Computed values

r2SCAN gives an O atom (bonded to 3 Ga at 1.86 to 1.96 Å) in amorphous Ga-Zn oxide (Ga:Zn = 5:1) (defect-free, quenched sample 7) (remark: such values missed their lab check; a learned potential made the glass) a quadrupole coupling C_Q of ¹⁷O of 6.95 MHz and a field-gradient asymmetry η of 0.17.

rev-vdW-DF2//r²SCAN+rVV10 gives the etch step (*N)2SiF2 + CF4(g) → (*N)SiF3 + *N(CF3) (CF4 breaking the Si-N back bond; once the site has reacted with 1 HF; the site also has a dative bond to *NH2) on β-Si₃N₄(0001) with 6.0 × 10¹⁴ F/cm² and 6.0 × 10¹⁴ NH/cm² (simulation box with 1.50 nm² in-plane area) (remark: r2SCAN+rVV10 missed its lab check on barriers) an activation barrier (from the adsorbed state) of 3.04 eV, a transition-state energy (relative to the separated reactants) of 2.88 eV, a reverse barrier of 2.61 eV and an overall barrier (largest rise from any state to a later one) of 3.04 eV.

rev-vdW-DF2 with HSE06 band edges gives the point defect Cd(Mg) in normal spinel magnesium aluminum oxide (atoms exchanged with reservoirs of the pure elements) (remark: not checked against measurements) a formation energy with Fermi level in mid gap of 4.21 eV and a most stable charge with Fermi level in mid gap of 0.00 e.

DD-RSH-CAM predicts that the point defect Ce(Zr) in ordered Hf₀.₅Zr₀.₅O₂ [Cmmm, orthorhombic] (remark: less sure for a partly filled d or f shell; not checked against measurements) has a transition level above valence band (0/-1) of 4.20 eV and a transition level below conduction band (0/-1) of 2.32 eV.